Simulation summary

compound & symmetry & case & theory & remark & result & measured \\
\hline
Fe & Fm-3m & - & PBEsol & doubtful & N(E) within ~0.2 eV of E$_F$ 1.635 states/eV per atom; avg. Fermi velocity v$_F$ 3.703 10⁵ m/s; G$_H$ 192.5 GPa; modulus of elasticity (Hill average) 480.3 GPa; elastic stiffness constant C$_{11}$ 470.4 GPa; elastic stiffness constant C$_{12}$ 239.8 GPa & Fe (Im-3m): shear modulus 81.4 GPa (polycrystal, 293 K, soft); Fe (α, bcc, Im-3m): Young's modulus 207 GPa (298 K) \\
orthorhombic GaSBr & No. 59 & - & revPBE+D3 & - & softest optical mode frequency at q = 0 (negative if unstable) -46.92 cm^-1 & - \\
monoclinic Al$_6$NbTa & No. 12 & under an applied pressure of 8 GPa & PW91 & - & theoretical VBM–CBM gap 0.00 eV & - \\
monoclinic Hf$_3$GeO$_8$ & No. 10 & under an applied pressure of 3 GPa & GLLB-SC & - & CBM effective mass 0.62 mₑ & - \\
rhombohedral AlBiO$_3$ & No. 160 & -3% (0001) biaxial strain, out-of-plane dimension fixed & HSE06@PBE & - & theoretical VBM–CBM gap 3.91 eV & - \\
InAlN2 & R3m & at 1.5 GPa & PBEsol & without LO-TO splitting & highest-frequency Γ mode without LO–TO splitting 726 cm^-1 & - \\
cubic PbTiO3 & Pm-3m & started as Pm-3m & PBEsol & - & softest optical mode frequency at q = 0 (negative if unstable) -147.9 cm^-1; ε$_∞$ (isotropic average) 8.636 & PbTiO3 (P4mm): electronic permittivity 7 (300 K) \\
In7P5As2 & R3m & +1.5% biaxial strain in the (0001) plane & PBE & - & atomic volume 27.9 Å³/atom & - \\
orthorhombic LiNa$_2$S$_3$ & No. 38 & - & PBEsol & - & ΔH$_f$ -0.87 eV atom⁻¹ & - \\
hexagonal Cr$_2$CO & No. 187 & - & PBE & doubtful & N(E) within ~0.2 eV of E$_F$ 0.789 states/eV per atom; avg. Fermi velocity v$_F$ 3.453 10⁵ m/s & - \\
tetragonal Nb$_5$S$_4$ & No. 87 & - & PET-OMat-S (machine-learned potential) & - & G$_H$ 76.86 GPa; modulus of elasticity (Hill average) 194.5 GPa; elastic stiffness constant C$_{11}$ 215.5 GPa; elastic stiffness constant C$_{12}$ 112.5 GPa; elastic stiffness constant C$_{13}$ 83.80 GPa; elastic stiffness constant C$_{33}$ 253.3 GPa & - \\
CdHgZn6S8 & P3m1 & - & PBEsol & without LO-TO splitting & highest-frequency Γ mode without LO–TO splitting 344 cm^-1 & - \\
NaFeNb2O6 & P4/mmm & - & LDA+U & - & theoretical VBM–CBM gap 0.00 eV & - \\
TiTaC & P3m1 & - & PBEsol & - & N(E) within ~0.2 eV of E$_F$ 0.967 states/eV per atom; avg. Fermi velocity v$_F$ 2.699 10⁵ m/s & - \\
NbWSe4 & P-6m2 & - & PBE+D3(BJ) & - & N(E) within ~0.2 eV of E$_F$ 0.459 states/eV per atom & - \\
MgIn3 & I4/mmm & - & PBE & - & K$_0$ 37 GPa & - \\